First-principles data

- CaGeO₃ (C2/c, no. 15), free holes: HSE06 with spin–orbit coupling Seebeck coefficient α for a doping density of 1e+18/cm³ at 600 K 750 μV/K, Seebeck coefficient α for a doping density of 1e+19/cm³ at 600 K 552 μV/K, Seebeck coefficient α for a doping density of 1e+20/cm³ at 600 K 355 μV/K, Seebeck coefficient α for a doping density of 1e+21/cm³ at 600 K 163 μV/K
- cubic antiperovskite Ba₃SnO, Sn 3d5/2 photoelectron line: HSE06 (remark: The crystal has few states at the Fermi level, so the lifted electron may raise that level in the supercell, and the energy with it. In r2SCAN such crystals' lines lay up to 0.8 eV above those with the electron taken out) core-level binding energy referenced to the Fermi level 481.39 eV
- TeF₄ (P2₁2₁2₁, no. 19), free holes: r2SCAN with spin–orbit coupling Seebeck coefficient α for a doping density of 1e+18/cm³ at 300 K 655 μV/K, Seebeck coefficient α for a doping density of 1e+19/cm³ at 300 K 457 μV/K, Seebeck coefficient α for a doping density of 1e+20/cm³ at 300 K 265 μV/K, Seebeck coefficient α for a doping density of 1e+21/cm³ at 300 K 104 μV/K
- AgCuSe (Cmcm): r2SCAN (remark: without LO-TO splitting) maximum zone-center phonon frequency (no LO-TO splitting) 218 1/cm